Pt6Ni2Al, (001) film, about 8 Å thick (on the ordered crystal's own axes); DFT-LDA; density of states within about 0.2 eV of the Fermi level: 1.353 states/eV per atom; largest spin moment on one atom: 0.000 μB
tetragonal Mg3Sc4Ru (space group P4/mmm, #123), (1 1 0) facet, 6.8 Å slab; hybrid DFT (HSE06); density of states within about 0.2 eV of the Fermi level: 0.733 states/eV per atom